Calculated properties

Compound & System & Method & Remark & ¹⁷O NMR quadrupolar coupling parameter C_Q [MHz] \\
\hline
amorphous In-Ga-Zn oxide (In:Ga:Zn = 3:1:1) & O atom (bonded to 4 In at 2.06 to 2.51 Å), defect-free, quenched sample 3 & LAK on r2SCAN geometries & such values missed their lab check; a learned potential made the glass & 2.53 \\